First-principles data

Within PBEsol, Mo$_{6}$Nb$_{5}$Ta in No. 71 is found to have a volume per atom of 16.3 Å^3/atom.
Within evGW0@r²SCAN, AuRhGeSe4 in Imma (remark: doubtful) is found to have a calculated band gap E$_{g}$ of 0.66 eV.
Within MACE-MPA-0 (machine-learned potential), the (100) surface of BiPd$_{2}$Ca$_{2}$ in No. 15 (4.9 Å thick layer) is found to have a surface energy per unit area of 0.73 J/m2.
Pt$_{3}$Ti$_{2}$Se$_{10}$ in No. 12 was studied in rVV10, where its frequency of the lowest Γ-point optical mode (negative values denote imaginary frequencies) equals -75.36 1/cm.
Within rev-vdW-DF2, Ba3Pb5O8 in I4mm (remark: doubtful: it relaxed to a cell whose proportions differ from the given one's by over 8%) is found to have an energy relative to the composition-weighted average of PbO and BaO in their P4/nmm forms of -9.659 meV atom⁻¹.
The (110) surface of PdMoTi$_{2}$ in No. 225 (11.0 Å thick layer) was studied in LDA (remark: doubtful: it includes the strain energy of another functional's geometry), where its surface energy per unit area equals 2.50 J/m2.
Within r²SCAN, neutral Pd on the In site in InPd$_{2}$La$_{2}$ in No. 127 (30-site supercell, all Δμ = 0 relative to the elemental phases) is found to have a defect formation energy of 0.50 eV.
Within optB86b-vdW, the (11$\bar{2}$0) surface of NiSrSi$_{2}$ in No. 160 (9.7 Å thick layer) (remark: doubtful: it includes the strain energy of another functional's geometry) is found to have a surface energy per unit area of 1.05 J/m2.
Within r²SCAN, the (010) surface of ScTeSe in Cmcm (21.7 Å film) is found to have an E$_{vac}$ − E$_{F}$ of 6.42 eV.
Within HISS, the (110) surface of ordered PbSe$_{0.8}$Te$_{0.2}$ in No. 139 (12.4 Å thick layer) is found to have a calculated smallest direct gap of 1.514 eV.
Within MACE-MPA-0 (machine-learned potential), the (1 0 0) NdRh2Ge2 surface in I4/mmm (t_film = 4.1 Å) is found to have a surface energy per unit area of 1.32 J/m2.
Within PET-OMat-S (machine-learned potential), substitutional Sn on the Pt site in L12 InPt$_{3}$ in No. 221 (site fraction 1/24) is found to have an energy of substitution of -0.35 eV.
The (100) surface of V$_{4}$N$_{3}$ in No. 139 (6.1 Å thick layer) was studied in HSE06, where its DOS within ~0.2 eV of E$_{F}$ equals 0.485 states/eV per atom.
Substitutional N on the O site (site 3 of 3) in ZnCa$_{3}$O$_{4}$ in No. 31 (site fraction 1/16) was studied in PBEsol, where its total magnetic moment per cell equals 1 Bohr magnetons and its maximum site-projected spin moment equals 0.613 Bohr magnetons.
Ag$_{4}$Pd$_{5}$ in No. 139 was studied in r²SCAN, where its DOS within ~0.2 eV of E$_{F}$ equals 0.479 states/eV per atom.
Substitutional Bi on the Sn site (site 1 of 4) in Sn$_{4}$Ag$_{11}$Ni in No. 25 (site fraction 1/8) was studied in r²SCAN, where its DOS within ~0.4 eV of E$_{F}$ equals 0.319 states/eV per atom.
The (010) surface of Sn$_{2}$Au$_{3}$Sb in No. 15 (8.5 Å thick layer) was studied in PBEsol, where its surface energy per unit area equals 0.75 J/m2.
Within r²SCAN, substitutional Zr on the Sn site in fluorite-type Sn$_{2}$Pt (site fraction 1/16) (remark: doubtful) is found to have an energy of substitution of -1.57 eV.
Within r²SCAN, Co2Ni2Cu in P-3m1 is found to have a total magnetic moment per atom of 0.97 Bohr magnetons per atom.
A neutral Mn vacancy in YMn2B2 in I4/mmm (25-atom cell) was studied in HSE06, where its DOS within ~0.4 eV of E$_{F}$ equals 0.281 states/eV per atom, its spin polarization near E$_{F}$ equals 7.76 %, its total magnetic moment per cell equals 20.11 Bohr magnetons and its maximum site-projected spin moment equals 3.053 Bohr magnetons.
Within HSE06, the (10$\bar{1}$0) surface of Ni$_{2}$Pd in No. 164 (4.5 Å thick layer) (remark: doubtful: it includes the strain energy of another functional's geometry) is found to have a surface energy per unit area of 1.55 J/m2.
Within rev-vdW-DF2+U, substitutional Co on the Hg site in hexagonal mercury monoxide (with 16.7% cobalt) is found to have a total magnetic moment per cell of 3 Bohr magnetons and a maximum site-projected spin moment of 2.752 Bohr magnetons.
A neutral Ti vacancy in TiAlNb2C4 in P-1 (32-atom cell) was studied in r²SCAN, where its DOS within ~0.4 eV of E$_{F}$ equals 0.249 states/eV per atom.
Within TASK, the (001) surface of ullmannite-type BiIrTe (13.0 Å thick layer) is found to have a VBM depth below vacuum of 4.52 eV.
CsTl2NbTe2Se2 in Fmm2 was studied in PET-OMat-S (machine-learned potential), where its volume per atom equals 38.6 Å^3/atom.
A (100)-cut slab of Au$_{5}$Ni (approximately 13 Å in thickness, {100}-oriented with respect to the parent tetragonal axes) was studied in rev-vdW-DF2, where its E$_{vac}$ − E$_{F}$ equals 5.33 eV.
The (110) surface of Bi$_{4}$Rh in No. 125 (6.6 Å thick layer) was studied in PBEsol, where its surface energy per unit area equals 0.61 J/m2.
Within PBEsol, CeGaO3 in R-3c is found to have an a-axis lattice constant of 5.505 Å, a unit cell dimension c of 13.16 Å, a mass per unit volume of 7.435 g/cm3, a mean nearest-neighbour distance of 2.048 Å and an average distance between Ce and its 3 nearest neighbours of 2.359 Å. Experimentally, CeGaO3 (perovskite) has a density of 7.333 g/cm³ (from unit-cell volume).
The (110) surface of AlIrRuZr in No. 216 (4.4 Å thick layer) was studied in vdW-DF3-opt1 (remark: doubtful: it includes the strain energy of another functional's geometry), where its surface energy per unit area equals 2.22 J/m2.
Substitutional Bi on the Si site in Fe$_{2}$Mn$_{3}$Si$_{3}$ in No. 193 (with 8.33% bismuth) was studied in r²SCAN, where its a-axis lattice constant equals 7.018 Å, its unit cell dimension c equals 4.765 Å, its average of the 11 shortest interatomic distances from the doping site equals 2.695 Å and its relative change in volume per atom equals 4.596 %.
A neutral vacant Cd site (next to 4 Se) in Cd$_{3}$MgS$_{2}$Se$_{2}$ in No. 160 (cell size N$_{atoms}$ = 32) was studied in r²SCAN, where its mean outward relaxation of the nearest neighbours around the defect equals -0.190 Å and its largest displacement of a host atom equals 0.262 Å.
Within r²SCAN+rVV10, the (10$\bar{1}$1) surface of Cr$_{6}$ScGe$_{6}$ in No. 191 (3.8 Å thick layer) (remark: doubtful: the cells may be in different spin or electronic states, so their differences needn't come from the stated change) is found to have a surface energy per unit area of 1.79 J/m2.